Calculated properties

Ta2CrTiMn2 [C2/m] (on the lattice of Ta2CrMn2Co) was studied in PBEsol+DMFT, where its largest lasting moment of a d shell in the paramagnet equals 0.438 μB, its largest instantaneous moment of a d shell equals 1.992 μB and its mass enhancement of the quasiparticles equals 1.333. L21 TiPd₂Sn was studied in PBEsol+DMFT, where its largest lasting moment of a d shell in the paramagnet equals 0.242 μB, its largest instantaneous moment of a d shell equals 1.638 μB and its mass enhancement of the quasiparticles equals 1.226. Within PBEsol+DMFT, PtCo2Pd [P4mm] (on the lattice of FeCo2Pd) is found to have a largest lasting moment of a d shell in the paramagnet of 1.094 μB, a largest instantaneous moment of a d shell of 1.719 μB and a mass enhancement of the quasiparticles of 2.346. Within PBEsol+DMFT, cubic LiVCoAl [#216] (+1.2% biaxial strain in the (001) plane) is found to have a largest lasting moment of a d shell in the paramagnet of 0.083 μB and a largest instantaneous moment of a d shell of 1.946 μB. Within PBEsol+DMFT, orthorhombic VRuPtAu [#47] (-3% biaxial strain in the (100) plane) is found to have a largest lasting moment of a d shell in the paramagnet of 0.757 μB, a largest instantaneous moment of a d shell of 2.010 μB and a mass enhancement of the quasiparticles of 1.547. Within PBEsol+DMFT, cubic MnGa [#198] is found to have a largest lasting moment of a d shell in the paramagnet of 2.915 μB and a largest instantaneous moment of a d shell of 3.231 μB. Within PBEsol+DMFT, HfNb3Ru2 [P4/mmm] is found to have a largest lasting moment of a d shell in the paramagnet of 0.150 μB, a largest instantaneous moment of a d shell of 1.741 μB and a mass enhancement of the quasiparticles of 1.147. tetragonal Ni₈Al₃C [#89] was studied in PBEsol+DMFT, where its largest lasting moment of a d shell in the paramagnet equals 0.083 μB, its largest instantaneous moment of a d shell equals 0.989 μB and its mass enhancement of the quasiparticles equals 1.411. CaCrMnP2 [I-4m2] was studied in PBEsol+DMFT, where its largest lasting moment of a d shell in the paramagnet equals 1.538 μB, its largest instantaneous moment of a d shell equals 2.363 μB and its mass enhancement of the quasiparticles equals 3.022. Within PBEsol+DMFT, Ni2B [I4/mcm] (at 6 GPa) is found to have a largest lasting moment of a d shell in the paramagnet of 0.076 μB, a largest instantaneous moment of a d shell of 1.036 μB and a mass enhancement of the quasiparticles of 1.349. Within PBEsol+DMFT, monoclinic VCrNi₁₀ [#12] is found to have a largest lasting moment of a d shell in the paramagnet of 1.544 μB, a largest instantaneous moment of a d shell of 2.538 μB and a mass enhancement of the quasiparticles of 1.922. Within PBEsol+DMFT, LaRu2Ge2 [I4/mmm] is found to have a largest lasting moment of a d shell in the paramagnet of 0.060 μB, a largest instantaneous moment of a d shell of 1.468 μB and a mass enhancement of the quasiparticles of 1.093. Within PBEsol+DMFT, tetragonal Nb₄CN₂ [#119] is found to have a largest lasting moment of a d shell in the paramagnet of 0.109 μB, a largest instantaneous moment of a d shell of 1.663 μB and a mass enhancement of the quasiparticles of 1.093. rhombohedral Zr₂VRe [#166] was studied in PBEsol+DMFT, where its largest lasting moment of a d shell in the paramagnet equals 2.610 μB and its largest instantaneous moment of a d shell equals 2.952 μB. Within PBEsol+DMFT, hexagonal MnGa₂In₆ [#189] is found to have a largest lasting moment of a d shell in the paramagnet of 3.351 μB and a largest instantaneous moment of a d shell of 3.504 μB. trigonal TiZr₃SSe₇ [#156] was studied in PBEsol+DMFT, where its largest lasting moment of a d shell in the paramagnet equals 0.000 μB and its largest instantaneous moment of a d shell equals 1.438 μB. PdSi2P3 [Imm2] was studied in PBEsol+DMFT, where its largest lasting moment of a d shell in the paramagnet equals 0.006 μB, its largest instantaneous moment of a d shell equals 0.751 μB and its mass enhancement of the quasiparticles equals 1.024. Within PBEsol+DMFT, half-Heusler NbIrGe [#216] is found to have a largest lasting moment of a d shell in the paramagnet of 0.000 μB and a largest instantaneous moment of a d shell of 1.682 μB. Within PBEsol+DMFT, cubic TiCo₂Sn [#225] (on the lattice of HfCo2Sn) is found to have a largest lasting moment of a d shell in the paramagnet of 0.670 μB, a largest instantaneous moment of a d shell of 1.602 μB and a mass enhancement of the quasiparticles of 2.366. BaFe2PAs [I4mm] (+0.75% uniaxial strain along [100]) was studied in PBEsol+DMFT, where its largest lasting moment of a d shell in the paramagnet equals 0.309 μB, its largest instantaneous moment of a d shell equals 1.768 μB and its mass enhancement of the quasiparticles equals 1.460. 3R-niobium disulfide [#160] (-1% biaxial strain in the (0001) plane) was studied in PBEsol+DMFT, where its largest lasting moment of a d shell in the paramagnet equals 0.244 μB, its largest instantaneous moment of a d shell equals 1.689 μB and its mass enhancement of the quasiparticles equals 1.167. Within PBEsol+DMFT, tetragonal CaNiC [#131] is found to have a largest lasting moment of a d shell in the paramagnet of 0.069 μB, a largest instantaneous moment of a d shell of 1.042 μB and a mass enhancement of the quasiparticles of 1.161. tetragonal Ba₂Mn₃As₂O₂ [#119] was studied in PBEsol+DMFT, where its largest lasting moment of a d shell in the paramagnet equals 4.664 μB and its largest instantaneous moment of a d shell equals 4.697 μB. hexagonal PtPd [#187] was studied in PBEsol+DMFT, where its largest lasting moment of a d shell in the paramagnet equals 0.113 μB, its largest instantaneous moment of a d shell equals 0.751 μB and its mass enhancement of the quasiparticles equals 1.112.